- Ta3CdN in Cmcm: HSE computed band-gap energy 0.00 eV
- KFeO3 in Pm-3m: GGA-PBEsol computed band-gap energy 0.00 eV
- Cr3Pb3STe5 in Cm: HSE computed band-gap energy 0.00 eV
- BaZn2Si2O7 in Cmcm, strained +4.5% in shear between [100] and [001]: GLLB-SC computed band-gap energy 6.36 eV
- Co2Ge in Pnma, no spin: LDA computed band-gap energy 0.00 eV; vs measured: Co2Ge (hexagonal, P63/mmc): band gap = 0 eV (metallic, no gap)
- Sc2Rh4ZnSn in R-3m: HSE computed band-gap energy 0.00 eV
- PbSnSe3 in P4/mbm: AM05 computed band-gap energy 0.00 eV
- NiAg2CuO4 in P2/m, biaxial ε∥ = +1%, (001) plane: r²SCAN computed band-gap energy 0.00 eV
- CrPt4CoP in P4/mmm, keeping the CrPt4PdP lattice: HSE computed band-gap energy 0.00 eV
- InGa4N5 in Cm: HSE computed band-gap energy 2.21 eV; vs measured: In0.20Ga0.80N (alloy, P63mc): band gap = 2.4 eV (film, 298 K, n-type, corrected for Fermi energy using interpolated electron mass, resonant Raman scattering)
- PdTe in Fm-3m, biaxial ε∥ = +1%, (001) plane: r²SCAN computed band-gap energy 0.00 eV; vs measured: unstrained PdTe (NiAs type, P63/mmc): band gap = 0 eV (a metal, no gap)
- W2SnS6 in P3m1, -1% biaxial strain in the (0001) plane: rev-vdW-DF2 computed band-gap energy 0.00 eV
- SrMnP in P4/nmm, P = 1.5 GPa: HSE (remark: doubtful: the cell isn't fully relaxed) computed band-gap energy 0.00 eV
- CsLaSTe in R3m, biaxial ε∥ = -1.2%, (0001) plane: N12 computed band-gap energy 1.67 eV
- Ba4ZrTaRu2O12 in R-3m: HSE computed band-gap energy 0.00 eV
- Si4Ge3Sn in Amm2, P = 1 GPa: HSE computed band-gap energy 0.50 eV
- AsSe2 in C2/m, P = 4 GPa: rev-vdW-DF2 computed band-gap energy 0.00 eV
- Ge2Si9C5 in R3m: EV93 computed band-gap energy 0.00 eV
- PbHg2SeTe2 in Cm: r²SCANh computed band-gap energy 1.20 eV
- C14H8Fe2N6O4S4 in P-1: DD-RSH-CAM computed band-gap energy 4.66 eV
- Mg2CdZnS4 in P3m1, biaxial ε∥ = +1.2%, (0001) plane: DSH computed band-gap energy 3.74 eV
- Sn2SeTe in Pmn21: r²SCAN+rVV10 computed band-gap energy 0.56 eV
- ZrTi3O8 in Pm, uniaxial strain ε = +2.4% along [010]: DD-RSH-CAM computed band-gap energy 5.15 eV
- Ba2SeH2 in I4/mmm: GGA-PBEsol computed band-gap energy 1.98 eV
- WZrTe4 in Cmm2: HSE computed band-gap energy 0.00 eV
- Cd6S2SeTe3 in Cm, +2% biaxial strain in the (001) plane: r²SCAN computed band-gap energy 0.83 eV
- Sn5Se6 in C2/m: BLYP computed band-gap energy 0.00 eV
- Fe2PtPdNi4 in P4/mmm: GGA-PBEsol computed band-gap energy 0.00 eV
- LuMoN2 in R-3m, keeping the ScMoN2 lattice: vdW-DF-cx computed band-gap energy 0.00 eV
- AuHg2InS4 in Cm: r²SCAN+D4 computed band-gap energy 0.00 eV
- SrPbW2O8 in I-4: LC-ωPBE computed band-gap energy 10.12 eV
- Y2Cu2In in P4/mbm, +2.4% uniaxial strain along [110]: GGA-PBEsol computed band-gap energy 0.00 eV